Calculated properties

r2SCAN + T-matrix and Boltzmann transport predicts that H_C in 3C-silicon carbide in F4̄3m, no. 216 (neutral, 1 unpaired electron, H relaxed off the site, 1e20 defects/cm³) (remark: this method missed its lab check; leaves out scattering by the defect's spin or reorientation; may not be converged in the phonon mesh) has a κL (300 K, defect mass perturbation only) of 480 W m⁻¹ K⁻¹ and a lattice thermal conductivity κL at 300 K including only the force-constant perturbation of the defect of 182 W m⁻¹ K⁻¹.
HSE06 (partly with r2SCAN force constants) + T-matrix and Boltzmann transport predicts that interstitial Ni in diamond cubic Si in Fd-3m (neutral, 1e20 defects/cm³) (remark: the same calculation in r2SCAN missed its lab check; rough, as an atom is too loosely held to be harmonic) has a κL (300 K, massless defect, IFC perturbation only) of 126 W m⁻¹ K⁻¹.
r2SCAN + T-matrix and Boltzmann transport gives Sn on Hf's site in monoclinic HfO2 in P21/c (charge -2, no free-carrier scattering, 1e20 defects/cm³, axes a < b < c) (remark: this method missed its lab check on dopants that give free carriers; the defect's scattering is probably a little low; the host's anharmonic force constants fit less well than usual) a lattice thermal conductivity along the a axis at 300 K of 11.0 W m⁻¹ K⁻¹, a κph (∥ b, T = 300 K) of 12.2 W m⁻¹ K⁻¹ and a lattice contribution to the thermal conductivity normal to both the a and b axes at 300 K of 9.27 W m⁻¹ K⁻¹.
r2SCAN + T-matrix and Boltzmann transport predicts that Sb_Mg in magnesium oxide (charge +1, no free-carrier scattering) (remark: this method missed its lab check on dopants that give free carriers; the defect's scattering is probably a little low) has a lattice thermal conductivity (LTC) with 1 × 10^17 defects/cm^3 at T = 300 K of 53.7 W m⁻¹ K⁻¹, a κ_lat(300 K) at a defect concentration of 1×10¹⁸ cm⁻³ of 53.4 W m⁻¹ K⁻¹, a 300 K lattice thermal conductivity at a defect density of 1E19 cm-3 of 50.3 W m⁻¹ K⁻¹, a kph (300 K, defect conc. 1e20 cm⁻³) of 36.1 W m⁻¹ K⁻¹ and a lattice thermal conductivity (LTC) with 1 × 10^21 defects/cm^3 at T = 300 K of 15.0 W m⁻¹ K⁻¹.
r2SCAN + T-matrix and Boltzmann transport gives interstitial Na in wurtzite AlN in P63mc (charge +1, no free-carrier scattering, 1e20 defects/cm³, averaged over directions) (remark: this method missed its lab check on dopants that give free carriers; the defect's scattering is probably a little low) a κL (300 K, massless defect, IFC perturbation only) of 230 W m⁻¹ K⁻¹.
r2SCAN + T-matrix and Boltzmann transport gives F on C's site in C in Fd-3m (charge +1, no free-carrier scattering, 1e20 defects/cm³) (remark: this method missed its lab check on dopants that give free carriers) a lattice thermal conductivity κL at 300 K for a boundary mean free path of 20 nm of 63.1 W m⁻¹ K⁻¹, a lattice thermal conductivity κL at 300 K for a boundary mean free path of 100 nm of 170 W m⁻¹ K⁻¹ and a lattice thermal conductivity κL at 300 K for a boundary mean free path of 1000 nm of 331 W m⁻¹ K⁻¹.
PBEsol (partly with r2SCAN force constants) + T-matrix and Boltzmann transport gives Ge_Zn in rhombohedral indium gallium zinc oxide in R3m, no. 160 (ordered model, charge +2, no free-carrier scattering, 1e20 defects/cm³, averaged over directions) (remark: the same calculation in r2SCAN missed its lab check on dopants that give free carriers; the defect's scattering is probably a little low; the real, disordered material conducts heat much less well) a lattice thermal conductivity κL at 300 K including only the force-constant perturbation of the defect of 20.0 W m⁻¹ K⁻¹.
PBEsol (partly with r2SCAN force constants) + T-matrix and Boltzmann transport predicts that Mg_Ga in gallium nitride (charge -1, no free-carrier scattering, 1e20 defects/cm³, averaged over directions) (remark: the same calculation in r2SCAN missed its lab check on dopants that give free carriers) has a κL (300 K, defect mass perturbation only) of 164 W m⁻¹ K⁻¹.